{"formula": "Ta₂Nb₂Mn", "sg": "I4/mmm", "case": "neutral Nb-site vacancy (V_Nb), 25 atoms per supercell", "xc": "HSE06", "N(E) within ~0.4 eV of EF [states/eV per atom]": 0.674}
{"formula": "Hf₅GaSb₃", "sg": "P6₃/mcm", "case": "substitutional Al impurity at the Ga site (Al_Ga), 1/4 substitution", "xc": "HSE06", "substitution energy [eV]": 0.62}
{"formula": "Rh₅In₆(001) surface", "sg": "Immm", "case": "20.3 Å thick layer", "xc": "r2SCAN", "surface energy per unit area [J/m2]": 1.13}
{"formula": "BaNiRuGe₂(100) surface", "sg": "I4̄m2", "case": "8.1 Å thick layer", "xc": "BEEF-vdW", "theoretical bandgap [eV]": 0.00}
{"formula": "Cu₂ZnSnSeTe₃(010) surface", "sg": "Cm", "case": "8.5 Å thick layer", "xc": "HSE06", "theoretical direct gap Eg,dir [eV]": 1.847}
{"formula": "MgPb₃S₃Se(010) surface", "sg": "Cm", "case": "8.2 Å thick layer", "xc": "HSE06", "ionization potential (IP) [eV]": 5.18}
{"formula": "Pd2Ag2Al", "sg": "I4/mmm", "case": "(110) surface, 8.2 Å film", "xc": "r²SCAN+SOC", "remark": "doubtful", "N(E) within ~0.2 eV of EF [states/eV per atom]": 0.253}
{"formula": "Zr₃Ni₂PdAl₃", "sg": "P6̄2m", "xc": "LAK", "heat of formation [eV/atom]": -0.65}
{"formula": "Ga₃B₂P₃Sb₂(112̄0) surface", "sg": "R3m", "case": "7.5 Å thick layer", "xc": "LDA", "ionization potential (IP) [eV]": 5.08}
{"formula": "TiRh₅Ga₄(110) surface", "sg": "P4/mmm", "case": "8.3 Å thick layer", "xc": "HISS", "N(E) within ~0.2 eV of EF [states/eV per atom]": 0.299}
{"formula": "B₂PAs(110) surface", "sg": "I4̄2d", "case": "8.2 Å thick layer", "xc": "HSE06", "average distance from each atom to its closest neighbor [angstrom]": 1.950, "film thickness t from the outermost nuclear positions [angstrom]": 6.981, "closest atom–atom distance [angstrom]": 1.900}
{"formula": "Zn7S4Te3", "sg": "R3m", "xc": "HISS", "theoretical largest spacing between adjacent energy levels near the Fermi level [eV]": 1.499, "theoretical HOMO-LUMO gap [eV]": 1.499}
{"formula": "TaRh2", "case": "(001) film, about 12 Å thick, with Ir for the outermost Rh", "xc": "r2SCAN", "N(E) within ~0.2 eV of EF [states/eV per atom]": 0.481}
{"formula": "La₃RhIn₃Sn₂(101̄0) surface", "sg": "P6̄2m", "case": "19.9 Å thick layer", "xc": "HSE06", "theoretical bandgap [eV]": 0.00}
{"formula": "NbIr₂Cu", "case": "(100)-oriented slab, t_film ≈ 8 Å, surface ∥ parent {110}_tet", "xc": "HSEsol+SOC", "theoretical bandgap [eV]": 0.00}
{"formula": "α-PbO2-type germanium dioxide", "sg": "Pbcn", "case": "substitutional Mg impurity at the Ge site (Mg_Ge), 1/8 substitution", "xc": "r²SCAN+D3(BJ)", "net spin magnetization integrated over the cell [Bohr magnetons]": 2, "maximum site-projected spin moment [Bohr magnetons]": 0.397}
{"formula": "Sn₂STe", "sg": "Pmc2₁", "xc": "PBEsol", "remark": "doubtful: the gap is so narrow that the bands may be crossed or inverted", "theoretical bandgap [eV]": 0.12}
{"formula": "Pt (platinum)", "sg": "Fm3̄m", "case": "substitutional Nb (Nb_Pt), doped with 3.7% niobium", "xc": "HSE06", "N(E) within ~0.4 eV of EF [states/eV per atom]": 1.039}
{"formula": "Ti₂VC(112̄0) surface", "sg": "P6₃/mmc", "case": "7.3 Å thick layer", "xc": "r²SCAN+rVV10", "theoretical bandgap [eV]": 0.00}
{"formula": "W₂Mo₅", "sg": "I4/mmm", "xc": "HSE06", "remark": "doubtful: it includes the strain energy of another functional's geometry", "heat of formation [eV/atom]": 0.00}
{"formula": "Zn₃SSeTe", "sg": "Imm2", "case": "neutral S-site vacancy (V_S), 30 atoms per supercell", "xc": "HSE06", "theoretical largest spacing between adjacent energy levels near the Fermi level [eV]": 2.209, "theoretical HOMO-LUMO gap [eV]": 2.209}
{"formula": "palmierite-type strontium orthovanadate", "case": "substitutional Ca impurity at the Sr site (Ca_Sr) (6-fold site), 1/12 substitution", "xc": "r2SCAN", "theoretical largest spacing between adjacent energy levels near the Fermi level [eV]": 4.078, "theoretical HOMO-LUMO gap [eV]": 4.078, "experiment": "undoped Sr3V2O8 (rhombohedral, R-3m): optical gap = 3.85 eV (fundamental absorption boundary, optical absorption)"}
{"formula": "ZnCdSb₂Te₄Cl₂", "sg": "C2/m", "xc": "HISS", "harmonic average of the effective mass of holes over crystal directions [m_0]": 0.322}
{"formula": "RbInP", "sg": "C2/m", "case": "neutral P-site vacancy (V_P), 36-atom cell, μi = μi(pure element)", "xc": "r²SCAN+D3(BJ)", "formation energy E_f [eV]": 2.27}
{"formula": "Ti3FeIr2", "sg": "P4/mmm", "case": "(101) surface, 14.0 Å film", "xc": "LDA", "electron work function [eV]": 4.06}
{"formula": "Y₄PSe₂S", "sg": "P2/m", "case": "substitutional Cl impurity at the S site (Cl_S), 1/4 substitution", "xc": "LDA", "remark": "doubtful: it includes the strain energy of another functional's geometry", "substitution energy [eV]": 1.53}
{"formula": "KNaC₂(010) surface", "sg": "Pnma", "case": "10.9 Å thick layer", "xc": "PET-OMAD-S (machine-learned potential)", "surface energy per unit area [J/m2]": 0.42}
{"formula": "Mg₂SnSiP₄", "sg": "I4̄", "case": "substitutional Ga impurity at the Sn site (Ga_Sn), 1/8 substitution", "xc": "PBEsol", "substitution energy [eV]": 0.46}
{"formula": "Li₂InGaS₄", "sg": "I4̄", "case": "substitutional Ge impurity at the In site (Ge_In), 1/4 substitution", "xc": "r2SCAN", "substitution energy [eV]": 2.12}
{"formula": "Ca2Zn7Al", "sg": "P-4m2", "case": "neutral Ca interstitial, 30-atom cell, from the pure elements", "xc": "r²SCAN-L", "remark": "doubtful: it includes the strain energy of another functional's geometry", "formation energy E_f [eV]": 1.85}
{"formula": "AgIn₂", "sg": "Fm3̄m", "case": "neutral antisite In on the Ag sublattice (In_Ag), supercell size: 24 atoms, chemical potential limit: In-rich", "xc": "optB88-vdW", "remark": "doubtful", "formation energy E_f [eV]": 0.33}
{"formula": "K2BC3N3", "sg": "Fdd2", "case": "(010) surface, 10.0 Å film", "xc": "r2SCAN", "surface energy per unit area [J/m2]": 0.22}